Computed values

When AgFeSe2 (space group No. 122) (in the AgFeS2 lattice) is calculated with HSE06, the calculated band gap is 1.50 eV. Experimentally, unstrained AgFeSe2 (chalcopyrite, I-42d) has a band gap of 0.23 eV.
We ran HISS on ordered ZnSe0.25Te0.75 (space group No. 166) and found that its calculated band gap is 0.00 eV.
We ran evGW@r2SCAN on Sc2InN3 (space group No. 164) (-3.6% (0001) biaxial strain, out-of-plane dimension fixed) and found that its calculated band gap is 2.17 eV.
We ran r²SCAN on B19 WIr (-2.25% (010) biaxial strain, out-of-plane dimension fixed) and found that its min. optical phonon freq. at Γ (imag. as negative) is 105.5 cm^-1.